Simulation summary

* amorphous HfOF$_{2}$, top Hf atom (originally bonded to 6 F) carrying 2 py (py = pyridine), 1.39 nm² supercell: r2SCAN+rVV10 (remark: a state may be metastable; one site of one small amorphous model) q$_{Bader}$(Hf) 2.82 e, combined Bader charge of the ligands 0.27 e, outward movement of the Hf atom -0.17 Å, smallest bond length linking the hafnium atom to the surface 2.07 Å, remaining back-bond count of the Hf atom to the surface 6
* HfO$_{2}$($\bar{1}$11) (monoclinic, fluorinated surface, 18.3 F/nm²), top Hf atom (originally bonded to 6 F; already out on the surface, 6.3 Å from its lattice site) carrying 1 hfac (the surface has 1 F fewer), on a reconstructed surface, cell area 1.31 nm²: r2SCAN+rVV10 (remark: the surface has many rebuilt forms, and lower ones may exist; the surface is metastable, as it has a lower form) q$_{Bader}$(Hf) 2.85 e, combined Bader charge of the ligands -0.61 e, outward movement of the Hf atom -0.63 Å, smallest bond length linking the hafnium atom to the surface 2.07 Å, remaining back-bond count of the Hf atom to the surface 4